the transition state for the gas-phase protolysis reaction WF6 + N2H4 → W(NH2NH)F5 + HF (on the singlet surface) was studied in ωB97X-D3(BJ), where its W-F distance (breaking bond) equals 2.52 Å, its W-F Mayer bond order (breaking bond) equals 0.24, its H-N distance (breaking bond) equals 1.55 Å, its H-N Mayer bond order (breaking bond) equals 0.20, its W-N distance (forming bond) equals 2.06 Å and its W-N Mayer bond order (forming bond) equals 1.06.
the transition state of the gas-phase ligand exchange WF6 + Si2H6 → WHF5 + SiH3SiH2F (singlet path) was studied in ωB97X-D3(BJ), where its W-F distance (breaking bond) equals 2.06 Å, its W-F Mayer bond order (breaking bond) equals 0.54, its Si-H distance (breaking bond) equals 1.66 Å, its Si-H Mayer bond order (breaking bond) equals 0.44, its W-H distance (forming bond) equals 1.82 Å and its W-H Mayer bond order (forming bond) equals 0.49.
Within PBE0-D3(BJ), gaseous WF(OH)5 is found to have a W-F distance (centre to ligand) of 1.899 Å, a shortest W-O distance (centre to ligand) of 1.857 Å, a longest W-O distance (centre to ligand) of 1.927 Å, an intrinsic atomic orbital charge on the central W of 2.17 e and a Bader charge on the central W of 3.30 e.
Within ωB97X-D3(BJ), the gas-phase reaction WF6 + cyclo[NHSiH2NHSiH2] → W(NHSiH2NHSiH2F)F5 (second reactant: a molecular model of a silazane ring of two Si; surface modeled: silicon nitride) is found to have a W-F distance (broken bond, in the product) of 5.97 Å, a W-F Mayer bond order (broken bond, in the product) of 0.00, a W-N distance (new bond in the product) of 1.92 Å, a W-N Mayer bond order (new bond in the product) of 1.33, a Si-F distance (new bond in the product) of 1.60 Å and a Si-F Mayer bond order (new bond in the product) of 1.10.
Within ωB97X-V, a ligand-exchange intermediate for WOF4(g) + BH3(g) → WH(O)F3(g) + BH2F(g) (spin singlet, original and newly formed bonds coexisting) is found to have a W-F distance (bond that the reaction breaks) of 2.21 Å, a W-F Mayer bond order (bond that the reaction breaks) of 0.28, a B-H distance (bond that the reaction breaks) of 1.41 Å, a B-H Mayer bond order (bond that the reaction breaks) of 0.43, a W-H distance (bond that the reaction forms) of 1.85 Å and a W-H Mayer bond order (bond that the reaction forms) of 0.52.
the gas-phase reaction WF6 + cyclo[OSiH2OSiH2OSiH2OSiH2] → W(OSiH2OSiH2OSiH2OSiH2F)F5 (second reactant: a molecular model of a siloxane ring of four Si; surface modeled: silica) was studied in ωB97X-D3(BJ), where its W-F distance (reacting bond in the first reactant) equals 1.84 Å, its W-F Mayer bond order (reacting bond in the first reactant) equals 1.09, its Hirshfeld charge on the W in the first reactant equals 0.99 e, its Si-O distance (reacting bond in the second reactant) equals 1.63 Å, its Si-O Mayer bond order (reacting bond in the second reactant) equals 1.12 and its Hirshfeld charge on the Si at the reaction site in the second reactant equals 0.5 e.
the reaction of WF6 with SiHCl3 to form W(SiCl3)F5 and HF in the gas phase was studied in ωB97X-D3(BJ), where its W-F distance (reacting bond in the first reactant) equals 1.84 Å, its W-F Mayer bond order (reacting bond in the first reactant) equals 1.09, its Hirshfeld charge on the W in the first reactant equals 0.99 e, its H-Si distance (reacting bond in the second reactant) equals 1.47 Å and its H-Si Mayer bond order (reacting bond in the second reactant) equals 0.94.
the gas-phase reaction WF6 + SiH3OSiOSiH3 → W(SiF(OSiH3)2)F5 (second reactant: a molecular model of a twofold Si, which is a silylene; surface modeled: silica) was studied in ωB97X-D3(BJ), where its W-F distance (broken bond, in the product) equals 3.44 Å, its W-F Mayer bond order (broken bond, in the product) equals 0.00, its W-Si distance (new bond in the product) equals 2.55 Å, its W-Si Mayer bond order (new bond in the product) equals 0.86, its Si-F distance (new bond in the product) equals 1.58 Å and its Si-F Mayer bond order (new bond in the product) equals 1.22.